* perovskite-structured SrTiO₃, (111) film clamped to the lattice of BaSnO3, space group Cc, pseudocubic axes a ≤ b ≤ c: LDA (remark: not checked against measurements) length of lattice vector a 3.973 Å, b lattice parameter 3.981 Å, c 3.981 Å, volume per formula unit 62.69 Å3, mean interoctahedral B–X–B bond angle 166.5 deg, greatest deviation of any interaxial angle from 90° 3.2 deg
* wurtzite AlN [P63mc], Cr on Al's site, charge +1, 2 unpaired electrons, no free-carrier scattering, averaged over directions: PBEsol (partly with r2SCAN force constants) + T-matrix and Boltzmann transport (remark: the same calculation in r2SCAN missed its lab check on dopants that give free carriers; the defect's scattering is probably a little low; leaves out scattering by the defect's spin or reorientation) lattice thermal conductivity κL (300 K, 1e17 defects/cm³) 312 W/(m K), κph (T = 300 K, n_def = 1 × 10¹⁸ cm⁻³) 309 W/(m K), κ_lat(300 K) at a defect concentration of 1×10¹⁹ cm⁻³ 285 W/(m K), phonon thermal conductivity at 300 K and a defect density of 1 × 10²⁰ cm⁻³ 189 W/(m K), lattice thermal conductivity at 300 K for a defect concentration of 1 × 10²¹ cm⁻³ 77.7 W/(m K)
* EtOH adsorbed on bare TiN(100), coverage 0.86 per nm², intact: r2SCAN+rVV10 Q_Bader(adsorbate), net -0.03 e, change in surface work function due to the adsorbate -0.39 eV
* RuAl [Pm-3m, No. 221], tensile axis [111], superimposed isotropic tension held at 2 GPa, remaining stresses relaxed, with the hydrostatically expanded crystal as the stress and strain reference: r2SCAN (remark: run without spin, though a magnetic state lies lower at the highest stress) relative change in volume ΔV/V0 under 1% tensile strain 0.5 %, relative change in volume ΔV/V0 under 2.5% tensile strain 1.2 %, relative change in volume ΔV/V0 under 5% tensile strain 2.5 %, relative change in volume ΔV/V0 under 7.5% tensile strain 3.7 %, relative change in volume ΔV/V0 under 10% tensile strain 4.8 %, relative change in volume ΔV/V0 under 12.5% tensile strain 5.9 %
* Si(001)-(2×1):H surface, apart from the reacting sites, reaction AsH2* + H* → AsH* + H2(g) (elimination from an adsorbed fragment; the group's H leaves with the other site's H) at neighbouring atoms of two dimers in one row (Si-AsH2 and Si-H), periodic surface cell, 2.36 nm²: rev-vdW-DF2//r2SCAN+rVV10 (remark: not checked against measurements; a spin crossing wasn't calculated; its electronic state is in doubt; the saddle may be that of another motion) activation energy 1.99 eV, Ea,overall incl. desorption (largest energy increase from any state to a later one) 2.02 eV
* O-vacancy defect in a-InGaZnO₄ cooled at 3 K ps⁻¹, N = 168 atoms, sample 2: HSE06 (remark: a learned potential made the glass; not checked against measurements; the RPA puts such levels lower in energy) Ec − E(+2/0), lowest-energy site for each charge state -0.26 eV
* Zr-alloyed SrTiO₃ perovskite with 1 Zr on the Ti sublattice per 4 formula units, (001)-oriented film fully strained on LaNiO₃, P4 symmetry, pseudocubic axes a ≤ b: PBEsol (remark: not checked against measurements; for one orientation of the dopants; omits the quantum motion that keeps real SrTiO3 non-polar; includes local shifts around the defects) mean Ti polar displacement ⟨ua⟩ 0.000 Å, average polar displacement of Ti along b 0.000 Å, average Ti polar off-centering along c 0.143 Å
* a-HfO₂ (6.7 OH/nm²), reaction HfCl4 → HfCl3* + Cl* at a full inhibitor layer of acetic acid (bound by AcOH + OH* → C2H3O2* + H2O; 6.7 per nm²), less one molecule per cell,, simulation cell cross-section 1.19 nm²: ωB97M-V//r2SCAN+rVV10 (remark: not checked against measurements; one patch of a glass that a learned potential made) adsorbed-product state energy with respect to the isolated reactants -0.77 eV
* HfCp(NMe2)3 adsorbed on amorphous SiO2 with 4.1 Si-CH3 per nm², associative (non-dissociative) adsorption at 0.69 nm⁻²: r2SCAN+rVV10 (remark: not checked against measurements; one small patch, and a learned potential made the glass) ΔE_ads (negative means binding) -0.76 eV
* N vacancy in a TaN(001)/amorphous HfO₂/TaN(001) stack, electrode termination layer at interface 1, bonded to 1 Hf and 5 Ta atoms, sheet density 8.0×10¹³/cm²: LAK (remark: one site in one model; not checked against measurements) formation energy with EF at the electrode Fermi level, relative to N₂ molecules 1.91 eV
* Al₃Sc [Pm-3m, No. 221], Hf_Sc defect: PBEsol (remark: not checked against measurements) E_f − E_f,min for Hf sites, Al-rich limit bounded by zero native defect formation energy 0.00 eV, E_f − E_f,min for Hf sites, Sc-rich limit bounded by zero native defect formation energy 0.00 eV, defect formation energy relative to the lowest-energy Hf site, with chemical potentials halfway between their extremes 0.00 eV
* MoO(PhEt) adsorbed on Mo(321), PhEt: ethylbenzene: rev-vdW-DF2 shortest Mo_ads–Mo_surf distance 2.41 Å, shortest C–Mo bond length between adsorbate and surface 2.20 Å, shortest O–Mo bond length between adsorbate and surface 2.03 Å, maximum C-C bond length within the adsorbate 1.53 Å, intramolecular Mo–C bond length of the adsorbed species 2.62 Å, intramolecular Mo–O bond length of the adsorbed species 2.08 Å
* GaAs [F-43m, No. 216], substitutional N on the As site at the (111) intrinsic stacking fault, charge state 0: r2SCAN (VASP) (remark: not checked against measurements) E_seg at the site nearest the fault plane, negative for binding 0.031 eV, segregation energy at the lowest-energy site near the fault (negative = bound) 0.010 eV, change in the fault energy per 1% of sites (of the As sites, estimated for a dilute random solution) -0.6 mJ/m²
* SiOH* -> OH* + Si* on Mo₃Si(110) with Si termination: rev-vdW-DF2 (remark: this method missed its lab check) barrier height from the adsorbed reactant to the transition state 0.44 eV
* beta-Si₃N₄ (0001) surface bearing 6.0 NH₂ and 6.0 NH per nm², etch step (*N)2(*NH)Si(NH2) + HCl(g) + H2O(g) → (*N)2(*NH)SiCl + H2O(g) + NH3(g) (HCl replacing NH2, with H2O as the proton's relay), 1.50 nm^2 surface supercell: r2SCAN+rVV10 length of the newly formed Si-Cl bond in the product 2.11 Å
* O-site vacancy in 1:2 Ga:Zn amorphous oxide (cation atomic ratio), N = 156 atoms, sample 6: HSE06 (remark: a learned potential made the glass; not checked against measurements; the RPA puts such levels lower in energy; corrected for the glass's own relaxation) Ec − E(+2/0), lowest-energy site for each charge state 0.39 eV
* the gas-phase reaction TaF(OH)4 → TaF(OH)3 + OH: a collision-limit estimate on ωB97M-V//PBE0-D3(BJ) (remark: not checked against measurements) log₁₀ of the upper-bound high-pressure-limit rate coefficient in s⁻¹ at 200 °C -33.1, log₁₀ of the upper-bound high-pressure-limit rate coefficient in s⁻¹ at 300 °C -23.9, log₁₀ of the upper-bound high-pressure-limit rate coefficient in s⁻¹ at 400 °C -17.4
* single gas-phase pair of neutral N and Al atoms, lowest electronic state found, positive when Al carries the partial positive charge: scalar-relativistic r2SCAN μ at 1.3 Å separation 3.55 D, μ at 1.4 Å separation 3.88 D, μ at 1.5 Å separation 2.51 D
* gaseous InMe(OtBu), name: (tert-butoxo)(methyl)indium: binary-encounter-Bethe (BEB) theory on Hartree-Fock orbitals with an ωB97M-V threshold (remark: not checked against measurements) total electron-impact ionization cross section at 50 eV 17.8 Å², total electron-impact ionization cross section at 70 eV 19.1 Å², total electron-impact ionization cross section at 100 eV 18.8 Å², total electron-impact ionization cross section at 200 eV 15.2 Å², total electron-impact ionization cross section at 500 eV 9.16 Å², total electron-impact ionization cross section at 1000 eV 5.62 Å²
* vacancy left by a missing Al atom in the Al-terminated (111) surface of C15 Al₂Sc, most stable termination, unreconstructed: RPBE (remark: not checked against measurements) effective formation energy E_f,eff at T = 300 °C, referenced to the stoichiometric bulk 0.89 eV
* germanium-doped tetragonal ZrO₂ (P42/nmc) at 12.5% cation substitution, dopants stacked in consecutive adjacent cation planes normal to the polar structure's b axis, Zr₂₈Ge₄O₆₄ periodic cell, no epitaxial constraint, relaxed lattice: r2SCAN+rVV10 average Born effective charge of Ge 3.95 e, average Born effective charge of Zr 5.41 e, average Born effective charge of O -2.62 e
* Ir [Fm-3m], off-center N on Ir's site: PBEsol (remark: not checked against measurements) formation energy relative to the most stable N site 0.87 eV
* V + V system (two neutral atoms in free space), lowest electronic state obtained, classical binary collision, repulsive part of the potential only, energy in the centre-of-mass frame: scalar-relativistic MP2 (remark: not checked against measurements; far from CCSD(T), as second order isn't enough) σm at 100 eV 2.76 Å², σm at 300 eV 1.77 Å², σm at 1000 eV 0.980 Å², σm at 3000 eV 0.479 Å²
* surface reaction CH₂CHCCH₂O(ads) + O(ads) → CHCHCCH₂O(ads) + OH(ads) on Ru(10-15): rev-vdW-DF2 C-H bond length in the transition state (breaking bond) 1.37 Å, H–O distance in the transition state, forming bond 1.27 Å, TS imaginary mode frequency with a frozen slab (absolute value) 1403 1/cm, transition-state net Bader charge of the adsorbate -1.78 e, ZPE(TS) − ZPE(reactant state) -0.16 eV